Li4AsF [Cmc21]
functional: DFT (r2SCAN)
electron density-of-states effective mass: 1.1 mₑ
conduction band effective density of states Nc at room temperature: 2.8e+19 per cm³
energy separation between the two lowest conduction bands: 0.50 eV
effective hole mass: 0.55 mₑ
mh* (DOS): 0.91 mₑ
effective valence band density of states (300 K): 2.2e+19 per cm³

KLiZn₂Cl₆ [C2/c]
functional: r2SCAN+rVV10
electron density-of-states effective mass: 0.53 mₑ
conduction band effective density of states Nc at room temperature: 9.7e+18 per cm³
energy separation between the two lowest conduction bands: 0.70 eV
effective hole mass: 7.5 mₑ
mh* (DOS): 6.7 mₑ
effective valence band density of states (300 K): 4.3e+20 per cm³

C5H4O3 [P21/c]
functional: r2SCAN+rVV10
electron density-of-states effective mass: 7.4 mₑ
conduction band effective density of states Nc at room temperature: 5.1e+20 per cm³
energy separation between the two lowest conduction bands: 0.00 eV
effective hole mass: 9.1 mₑ
mh* (DOS): 9.5 mₑ
effective valence band density of states (300 K): 7.4e+20 per cm³

Be₂(BO₃)I [R-3c]
functional: DFT (r2SCAN)
electron density-of-states effective mass: 1.6 mₑ
conduction band effective density of states Nc at room temperature: 5.3e+19 per cm³
energy separation between the two lowest conduction bands: 0.00 eV
effective hole mass: 1.9 mₑ
mh* (DOS): 2.6 mₑ
effective valence band density of states (300 K): 1.1e+20 per cm³

KTlIn₂Te₄ [I422]
functional: r2SCAN+rVV10
electron density-of-states effective mass: 0.88 mₑ
conduction band effective density of states Nc at room temperature: 2.1e+19 per cm³
energy separation between the two lowest conduction bands: 0.89 eV
effective hole mass: 0.83 mₑ
mh* (DOS): 2.1 mₑ
effective valence band density of states (300 K): 7.5e+19 per cm³

C₁₂H₈FeN₁₀ [C2/m]
functional: r2SCAN+rVV10
electron density-of-states effective mass: 6.8 mₑ
conduction band effective density of states Nc at room temperature: 4.4e+20 per cm³
energy separation between the two lowest conduction bands: 0.18 eV
effective hole mass: 2.0 mₑ
mh* (DOS): 5.4 mₑ
effective valence band density of states (300 K): 3.1e+20 per cm³

low-temperature clinopyroxene LiVSi₂O₆
functional: r2SCAN+U
electron density-of-states effective mass: 19 mₑ
conduction band effective density of states Nc at room temperature: 2.1e+21 per cm³
energy offset of the next same-spin conduction band: 0.00 eV
effective hole mass: 20 mₑ
mh* (DOS): 18 mₑ
effective valence band density of states (300 K): 1.9e+21 per cm³

NaInSn₂Br₆ [P1]
functional: r2SCAN+rVV10
electron density-of-states effective mass: 1.2 mₑ
conduction band effective density of states Nc at room temperature: 3.4e+19 per cm³
energy separation between the two lowest conduction bands: 0.33 eV
effective hole mass: 2.5 mₑ
mh* (DOS): 3.8 mₑ
effective valence band density of states (300 K): 1.9e+20 per cm³

La₂SnO₂Se₃ [Pnma]
functional: DFT (r2SCAN)
electron density-of-states effective mass: 0.46 mₑ
conduction band effective density of states Nc at room temperature: 7.8e+18 per cm³
energy separation between the two lowest conduction bands: 0.16 eV
effective hole mass: 1.4 mₑ
mh* (DOS): 1.9 mₑ
effective valence band density of states (300 K): 6.3e+19 per cm³

ordered K₀.₈Na₀.₂F [R-3m]
functional: DFT (r2SCAN)
electron density-of-states effective mass: 0.55 mₑ
conduction band effective density of states Nc at room temperature: 1e+19 per cm³
energy separation between the two lowest conduction bands: 0.55 eV
mh* (DOS): 24 mₑ
effective valence band density of states (300 K): 2.9e+21 per cm³
splitting of the top two valence bands: 0.01 eV

RbGaSn₂F₈ [P-1]
functional: r2SCAN+rVV10
electron density-of-states effective mass: 0.65 mₑ
conduction band effective density of states Nc at room temperature: 1.3e+19 per cm³
energy separation between the two lowest conduction bands: 1.14 eV
effective hole mass: 1.7 mₑ
mh* (DOS): 4.0 mₑ
effective valence band density of states (300 K): 2e+20 per cm³

K₆FeCl₈ [Immm]
functional: r2SCAN+U+rVV10
electron density-of-states effective mass: 8.2 mₑ
conduction band effective density of states Nc at room temperature: 5.9e+20 per cm³
energy offset of the next same-spin conduction band: 0.21 eV
separation between the spin-up and spin-down conduction band minima: 0.60 eV
mh* (DOS): 9.1 mₑ
effective valence band density of states (300 K): 6.9e+20 per cm³

La₃As₂O₇Cl [P4₂/mnm]
functional: DFT (r2SCAN)
electron density-of-states effective mass: 1.1 mₑ
conduction band effective density of states Nc at room temperature: 3.1e+19 per cm³
energy separation between the two lowest conduction bands: 0.20 eV
effective hole mass: 1.3 mₑ
mh* (DOS): 1.5 mₑ
effective valence band density of states (300 K): 4.5e+19 per cm³

V₆F₁₃ [P-1]
functional: r2SCAN+U
electron density-of-states effective mass: 14 mₑ
conduction band effective density of states Nc at room temperature: 1.3e+21 per cm³
energy offset of the next same-spin conduction band: 0.00 eV
separation between the spin-up and spin-down conduction band minima: 2.85 eV
effective hole mass: 9.3 mₑ
mh* (DOS): 9.6 mₑ

VP₄O₁₂ [C2/c]
functional: r2SCAN+U
electron density-of-states effective mass: 21 mₑ
conduction band effective density of states Nc at room temperature: 2.4e+21 per cm³
energy offset of the next same-spin conduction band: 0.00 eV
effective hole mass: 18 mₑ
mh* (DOS): 14 mₑ
effective valence band density of states (300 K): 1.3e+21 per cm³

cubic Yb₂O₃
functional: DFT (r2SCAN)
electron density-of-states effective mass: 4.4 mₑ
conduction band effective density of states Nc at room temperature: 2.4e+20 per cm³
energy offset of the next same-spin conduction band: 0.00 eV
separation between the spin-up and spin-down conduction band minima: 0.18 eV
effective hole mass: 7.2 mₑ
mh* (DOS): 5.9 mₑ

Sr₂Mn₂O₄Te [Pnma]
functional: DFT (r2SCAN)
electron density-of-states effective mass: 2.9 mₑ
conduction band effective density of states Nc at room temperature: 1.2e+20 per cm³
energy offset of the next same-spin conduction band: 0.16 eV
effective hole mass: 0.73 mₑ
mh* (DOS): 2.0 mₑ
effective valence band density of states (300 K): 7e+19 per cm³

NaPbIn2Br6 [R3]
functional: r2SCAN+rVV10
electron density-of-states effective mass: 4.5 mₑ
conduction band effective density of states Nc at room temperature: 2.4e+20 per cm³
energy offset of the next same-spin conduction band: 1.81 eV
effective hole mass: 1.0 mₑ
mh* (DOS): 1.3 mₑ
effective valence band density of states (300 K): 3.7e+19 per cm³

CuScSnS₃ [P2₁/m]
functional: DFT (r2SCAN)
electron density-of-states effective mass: 2.3 mₑ
conduction band effective density of states Nc at room temperature: 8.6e+19 per cm³
energy separation between the two lowest conduction bands: 0.30 eV
effective hole mass: 2.8 mₑ
mh* (DOS): 5.8 mₑ
effective valence band density of states (300 K): 3.5e+20 per cm³

BaCuPo2O7 [Ama2]
functional: DFT (r2SCAN)
electron density-of-states effective mass: 3.4 mₑ
conduction band effective density of states Nc at room temperature: 1.6e+20 per cm³
energy offset of the next same-spin conduction band: 0.47 eV
effective hole mass: 1.6 mₑ
mh* (DOS): 4.5 mₑ
effective valence band density of states (300 K): 2.4e+20 per cm³

Y₃PS₆ [Cmc2₁]
functional: DFT (r2SCAN)
electron density-of-states effective mass: 1.2 mₑ
conduction band effective density of states Nc at room temperature: 3.4e+19 per cm³
energy separation between the two lowest conduction bands: 0.18 eV
effective hole mass: 1.3 mₑ
mh* (DOS): 3.0 mₑ
effective valence band density of states (300 K): 1.3e+20 per cm³

Ba₃Y₂UO₉ [P-3m1]
functional: DFT (r2SCAN)
electron density-of-states effective mass: 31 mₑ
conduction band effective density of states Nc at room temperature: 4.4e+21 per cm³
energy separation between the two lowest conduction bands: 0.77 eV
effective hole mass: 1.8 mₑ
mh* (DOS): 5.7 mₑ
effective valence band density of states (300 K): 3.4e+20 per cm³

K₂MgPd₂O₆ [C2/m]
functional: DFT (r2SCAN)
electron density-of-states effective mass: 4.2 mₑ
conduction band effective density of states Nc at room temperature: 2.2e+20 per cm³
energy separation between the two lowest conduction bands: 0.35 eV
effective hole mass: 2.2 mₑ
mh* (DOS): 3.0 mₑ
effective valence band density of states (300 K): 1.3e+20 per cm³

Tl₂SmHoS₄ [P2/m]
functional: r2SCAN+rVV10
electron density-of-states effective mass: 1.5 mₑ
conduction band effective density of states Nc at room temperature: 4.8e+19 per cm³
energy separation between the two lowest conduction bands: 0.00 eV
effective hole mass: 0.36 mₑ
mh* (DOS): 0.39 mₑ
effective valence band density of states (300 K): 6.1e+18 per cm³

chalcopyrite CuGaSe₂ [I-42d]
functional: DFT (r2SCAN)
electron density-of-states effective mass: 0.084 mₑ
conduction band effective density of states Nc at room temperature: 6.1e+17 per cm³
energy separation between the two lowest conduction bands: 1.49 eV
effective hole mass: 0.63 mₑ
mh* (DOS): 0.74 mₑ
effective valence band density of states (300 K): 1.6e+19 per cm³
lab value: hole mass 1.2 m_e

Li₄BeO₃ [Cc]
functional: DFT (r2SCAN)
electron density-of-states effective mass: 0.66 mₑ
conduction band effective density of states Nc at room temperature: 1.3e+19 per cm³
energy separation between the two lowest conduction bands: 0.90 eV
effective hole mass: 8.1 mₑ
mh* (DOS): 17 mₑ
effective valence band density of states (300 K): 1.8e+21 per cm³

CaGeO₃ perovskite [Pnma]
functional: DFT (r2SCAN)
electron density-of-states effective mass: 0.51 mₑ
conduction band effective density of states Nc at room temperature: 9.1e+18 per cm³
energy separation between the two lowest conduction bands: 2.90 eV
effective hole mass: 2.0 mₑ
mh* (DOS): 3.9 mₑ
effective valence band density of states (300 K): 1.9e+20 per cm³

AgNbTeO₆ [P-31c]
functional: DFT (r2SCAN)
electron density-of-states effective mass: 1.1 mₑ
conduction band effective density of states Nc at room temperature: 2.8e+19 per cm³
energy separation between the two lowest conduction bands: 0.00 eV
effective hole mass: 2.0 mₑ
mh* (DOS): 4.2 mₑ
effective valence band density of states (300 K): 2.2e+20 per cm³

Cs3OsO5 [Cmcm]
functional: DFT (r2SCAN)
electron density-of-states effective mass: 2.8 mₑ
conduction band effective density of states Nc at room temperature: 1.2e+20 per cm³
energy offset of the next same-spin conduction band: 0.26 eV
effective hole mass: 20 mₑ
mh* (DOS): 12 mₑ
effective valence band density of states (300 K): 1e+21 per cm³

U₃Pd₃Sb₄ [I-43d]
functional: DFT (r2SCAN)
electron density-of-states effective mass: 11 mₑ
conduction band effective density of states Nc at room temperature: 9.3e+20 per cm³
energy offset of the next same-spin conduction band: 0.00 eV
effective hole mass: 3.0 mₑ
mh* (DOS): 4.0 mₑ
effective valence band density of states (300 K): 2e+20 per cm³

Na3ScNp2Se6 [C2/m]
functional: r2SCAN+rVV10
electron density-of-states effective mass: 0.66 mₑ
conduction band effective density of states Nc at room temperature: 1.3e+19 per cm³
energy offset of the next same-spin conduction band: 0.37 eV
separation between the spin-up and spin-down conduction band minima: 0.33 eV
effective hole mass: 0.86 mₑ
mh* (DOS): 1.2 mₑ

cubic perovskite BaTiO₃
functional: DFT (r2SCAN)
electron density-of-states effective mass: 2.6 mₑ
conduction band effective density of states Nc at room temperature: 1.1e+20 per cm³
energy separation between the two lowest conduction bands: 0.00 eV
effective hole mass: 2.0 mₑ
mh* (DOS): 6.7 mₑ
effective valence band density of states (300 K): 4.3e+20 per cm³